Calculated properties

[DFT-r2SCAN] W2B3 (P-3m1): cell volume per atom = 10 Å3/atom
[r²SCAN+rVV10] Y3AlO6 (Cmc2_1): mass per unit volume = 5.00 g cm⁻³, formation energy with respect to competing phases = 21 meV per atom, cohesive energy = 7.18 eV/atom
[DFT-r2SCAN] trirutile Al2TeO6: mass per unit volume = 5.32 g cm⁻³, cohesive energy = 5.32 eV/atom
[DFT-HSE06] InBS3 (R-3): computed bandgap energy = 0.7 eV